Calculated properties

We ran PBE on NbTiO4 (I-4m2) and found that its lattice constant a is 3.922 Å, its lattice parameter c is 9.777 Å, its ρ is 4.522 g cm⁻³, its average nearest-neighbor distance is 2.004 Å and its separation of the closest pair of atoms is 2.002 Å. We ran HSE06@PBE on a sheet of CdCl2 (R-3m) (2 layers) and found that its CBM depth below vacuum is 3.92 eV. We ran r2SCAN on a (11-20)-oriented surface of Si<sub>2</sub>GeSn (#156) (H-passivated thin film, t = 8.2 Å) and found that its calculated E<sub>g</sub> (direct) is 1.723 eV. When a (010)-oriented surface of SnSiO<sub>4</sub> (#65) (13.0 Å thick) is calculated with r2SCAN, the E<sub>surf</sub> is 1.40 J/m². When a freestanding sheet of GeGaSbTe<sub>4</sub> (#160) (1-layer slab) is calculated with optB88-vdW (remark: doubtful), the CBM depth below vacuum is 5.12 eV. We ran PBEsol on CuSn<sub>4</sub>AuBi<sub>4</sub> (#5) and found that its electronic DOS in a window of about ±0.2 eV centered on the Fermi energy is 0.517 states/eV per atom. We ran PBE+D4 on Ca2H2ClBr (P4mm) and found that its calculated largest energy gap near the Fermi level is 3.986 eV and its calculated energy gap between occupied and unoccupied states is 3.986 eV. We ran LDA on a neutral Na vacancy in NaSi2N3 (Cm) (36-atom cell, from the pure elements) (remark: doubtful: it includes the strain energy of another functional's geometry) and found that its formation energy is 3.25 eV.